Simulation summary

According to r²SCAN, interstitial F near the interface of amorphous HfO2 on amorphous InGaZn4O7 (0.4 Å into the amorphous InGaZn4O7 from interface 2, bonded to 2 Hf at charge +1, bonded to 1 Hf at charge -1) (remark: one site in one model; the glass itself may hold the carrier; includes a wider rearrangement of the stack; involves a charge at which the stack's own anions bond to each other; the defect moves or rebonds away from this site; its depth differs with its charge; the same calculation in HSE06 missed its lab check) has a defect level (+1/-1) above E_V of a-InGaZn4O7 of 0.78 eV. At the HSE level, nitrogen on the oxygen site near the interface of a-Al2O3 on a-InGaZn4O7 (2.3 Å from interface 1 in a-Al2O3, coordinated by 4 Al) (remark: one site in one model; this method missed its lab check) shows a defect level (0/-1) above E_V of a-InGaZn4O7 of 1.90 eV, an E_CBM(a-InGaZn4O7) − ε(0/-1) of 0.58 eV, a defect level (0/-1) above E_V of a-Al2O3 of 1.87 eV and an E_CBM(a-Al2O3) − ε(0/-1) of 3.56 eV.